compound, case, functional, remark, ΔE_seg(Ti) referenced to the slab centre (favourable if < 0) [eV per Ti]
a free-standing (001) film of 6 cation layers cut from polar orthorhombic (Pca21) HfO2, "polar axis c, 1×2 cell, with 2 × (OH⁻ added on the positive face and H⁺ added on the negative face), doped with 1 Ti for Hf per 52 Å² cell, dopants in the outermost cation layer at the polarization's positive face", LDA on r2SCAN+rVV10 geometries, the same calculation in r2SCAN+rVV10 missed its lab check, -0.972